DFT results

Compound; Space group; Case; Theory; Remark; Result; experimental value
orthorhombic rubidium tantalum tungsten nitride (Rb4Ta5W10N20); #38; (100)-oriented surface; r2SCAN+rVV10; -; surface energy σ 0.51 J m⁻²; -
(0001)-oriented trigonal Hf7Nb2C8As2 surface; #164; -; r2SCAN+rVV10; -; workfunction 5.47 eV; -
hexagonal barium carbide (BaC6); #194; -; r2SCAN+rVV10; -; average volume per atom 12.1 A^3/atom; -
PrAlO3; R-3c; (11-20) surface; r²SCAN; -; surface energy σ 1.57 J m⁻²; -
rhombohedral RhAsSe; #146; -; r2SCAN+rVV10; -; total magnetic moment per atom 0.00 Bohr magnetons per atom; -
cubic Tb-Cu-Tl compound TbCu2Tl; #225; -; GGA-PBEsol; -; "modulus of rigidity (G) 39 GPa; modulus of elasticity in tension 104 GPa"; -
orthorhombic Ti4Si6SeS; #38; -; r²SCAN; -; "Wulff-averaged surface energy 0.67 J m⁻²; fraction of the Wulff shape covered by the predominant {hkl} family 69 %; flatness of the Wulff construction 4.4; degree of elongation of the equilibrium particle shape 1.09; degree of sphericity of the equilibrium crystal habit 0.64; energy of formation of a 5 nm nanocrystal -0.647 eV/atom"; -
(31-1)-oriented monoclinic Sc2Zr3CoNi4Sn5 surface; #5; -; r²SCAN; -; surface energy σ 1.65 J m⁻²; -
rhombohedral zirconium silver mercury antimonide (Zr15Ag2Hg2Sb); #166; (01-15)-oriented surface; r2SCAN+rVV10; -; surface energy σ 1.88 J m⁻²; -
monoclinic Mn-Al compound MnAl; #12; -; r²SCAN; -; "crystallographic density Dx 4.86 g/cm3; energy above the convex hull of competing phases 24 meV/atom; atomisation energy per atom 3.71 eV/atom; density of states at the Fermi level 0.39 per eV per atom"; MnAl (τ (L1_0), P4/mmm): density = 5.2 g/cm³
rhombohedral Ta8Ir8Cu3Ga3Sn5; #160; -; r²SCAN; -; "crystallographic density Dx 13.99 g/cm3; energy above the convex hull of competing phases 69 meV/atom; atomisation energy per atom 6.30 eV/atom"; -
triclinic KTl3Cr2V2Cl10F2; #1; -; r²SCAN; the magnetic order is undecided; "largest site-resolved magnetic moment 3.33 Bohr magnetons; saturation magnetisation μ_0M_s 0.00 T; energy by which FM order is favored over the best competing order -89 meV per magnetic atom"; -
cubic silver manganese oxide (Ag7MnO12); #216; -; r²SCAN; -; incompressibility 129 GPa; -
trigonal Hf4AgB6Bi; #156; -; GGA-PBEsol; -; "crystallographic density Dx 11.73 g/cm3; energy above the convex hull of competing phases 58 meV/atom; density of states at the Fermi level 0.19 per eV per atom"; -
monoclinic platinum ruthenium telluride (PtRuTe4); #14; (010)-oriented surface; r2SCAN+rVV10; -; surface energy σ 0.62 J m⁻²; -
orthorhombic zirconium oxide (Zr6O11); #25; -; r²SCAN; -; "crystallographic density Dx 5.95 g/cm3; energy above the convex hull of competing phases 82 meV/atom; atomisation energy per atom 7.41 eV/atom"; -
Ga2ZrSe4; P3m1; -; HSEsol; -; ΔHf -1.06 eV/atom; -
rhombohedral sodium thallium strontium oxide (NaTlSr3O4); #166; -; r2SCAN+rVV10; -; average volume per atom 17.4 A^3/atom; -
monoclinic Ir4Si3Sb; #14; -; r²SCAN; -; ΔHf -0.60 eV/atom; -
SrZrN2; R-3m; -; HSE06; -; ΔHf -1.40 eV/atom; -
rhombohedral calcium thorium antimonide (CaThSb2); #166; (10-17)-oriented surface; r²SCAN; -; surface energy σ 0.70 J m⁻²; -
SnGe7; P-43m; -; r2SCAN+rVV10; -; "crystallographic density Dx 5.41 g/cm3; energy above the convex hull of competing phases 34 meV/atom; atomisation energy per atom 3.95 eV/atom"; -
(111)-oriented tetragonal W-Ir-Pt compound WIrPt2 surface; #119; -; r²SCAN; -; workfunction 4.98 eV; -
(110)-oriented tetragonal BaSr(O2)2 surface; #123; -; r²SCAN; perhaps lowered by a distortion; surface energy σ 0.47 J m⁻²; -